a (103)-oriented Ga4La3Zn4 surface in Immm was studied in r2SCAN, where its E_surf equals 1.16 J/m². a (111)-oriented CoFe6Si surface in P4/mmm was studied in r2SCAN, where its E_surf equals 2.45 J/m². Within r2SCAN, a (10-17)-oriented Ni2PdSi4 surface in R-3m (non-spin-polarized) is found to have an E_surf of 1.57 J/m². a (110)-oriented chalcopyrite CdP2Sn surface in I-42d was studied in r2SCAN, where its E_surf equals 0.70 J/m². a (0001)-oriented Mn2O8V3 surface in P6_3mc was studied in r2SCAN (remark: may be polar), where its E_surf equals 0.99 J/m². a (210)-oriented NNb2Zr surface in P4/nmm was studied in r2SCAN, where its E_surf equals 2.26 J/m². Within r²SCAN+rVV10, a (010)-oriented As3SbSn2Zn2 surface in C2 is found to have an E_surf of 0.80 J/m². Within r2SCAN, a (11-22)-oriented Hf5K4O12 surface in P-3m1 is found to have an E_surf of 1.09 J/m². a (21-30)-oriented N18W surface in P-3 was studied in r²SCAN+rVV10 (remark: perhaps lowered by a distortion), where its E_surf equals 0.12 J/m². Within r2SCAN, the (110) surface of Lu3Pd in Pnma is found to have an E_surf of 1.25 J/m². a (110)-oriented Ba2BiInO6 surface in Fm-3m was studied in r2SCAN, where its E_surf equals 1.20 J/m². a (01-12)-oriented CPtTi3 surface in R-3c was studied in r2SCAN, where its E_surf equals 2.42 J/m². Within r2SCAN, a (131)-oriented C5Ti6 surface in C2/m is found to have an E_surf of 1.99 J/m². Within r2SCAN, a (010)-oriented Al4CoMg surface in Cmcm is found to have an E_surf of 1.28 J/m². a (101)-oriented GdKNaNbO5 surface in P4/nmm was studied in r2SCAN (remark: may be polar), where its E_surf equals 1.03 J/m². a (023)-oriented Hf3InN surface in Cmcm was studied in PBEsol, where its E_surf equals 1.99 J/m². Within r2SCAN, a (10-12)-oriented CuErPb surface in P6_3mc (alternative termination) is found to have an E_surf of 1.18 J/m². The (310) surface of Mg3Te2Se in Cmc21 was studied in r²SCAN+rVV10, where its E_surf equals 0.48 J/m². a (10-13)-oriented Al2PrSi2 surface in P-3m1 was studied in PBEsol, where its E_surf equals 1.00 J/m². Within r2SCAN, a (001)-oriented Al3AsCr4Mg4S16 surface in P2/m (remark: may be polar) is found to have an E_surf of 0.82 J/m². The (100) surface of Sr3Si2 in P43212 was studied in r2SCAN, where its E_surf equals 0.74 J/m². a (40-1)-oriented As7Ge4InRb2 surface in Cm was studied in r²SCAN+rVV10 (remark: may be polar), where its E_surf equals 0.52 J/m². Within r²SCAN+D4, the (10-2) surface of AgHgBr3 in P21/m (remark: perhaps lowered by a distortion) is found to have an E_surf of 0.18 J/m². Within r2SCAN, the (001) surface of Sn4Te3S in Pmn21 is found to have an E_surf of 0.24 J/m². Within r²SCAN+rVV10, a (210)-oriented CsF5Te surface in Pnma is found to have an E_surf of 0.17 J/m². The (010) surface of ericlaxmanite (As2Cu4O9) was studied in r2SCAN, where its E_surf equals 0.25 J/m². a (10-14)-oriented As3Se4 surface in R-3m was studied in r²SCAN+D4, where its E_surf equals 0.23 J/m². Within r2SCAN, a (01-12)-oriented ferroelectric LiNbO3 surface in R3c is found to have an E_surf of 0.89 J/m². Within r2SCAN, a (11-22)-oriented Ti2Zr surface in P6/mmm is found to have an E_surf of 1.90 J/m². Within r²SCAN+rVV10, a (211)-oriented Mo2O6V surface in P4_2/mnm is found to have an E_surf of 1.53 J/m². The (10-10) surface of CaNi3Al2 in P6/mmm (no spin) was studied in r²SCAN+rVV10, where its E_surf equals 1.96 J/m². a (010)-oriented Ag24PS32Sb7 surface in Cm was studied in r2SCAN (remark: perhaps lowered by a distortion), where its E_surf equals 0.39 J/m².